Simulation summary

* F–Si bond scission of SiF* to F* + Si* over Pt(111): rev-vdW-DF2 (remark: the saddle has no imaginary mode on a rigid slab) F-Si distance in the transition state (breaking bond) 2.83 Å, net Bader charge on the adsorbate in the transition state 0.64 e, zero-point correction to the forward barrier -0.04 eV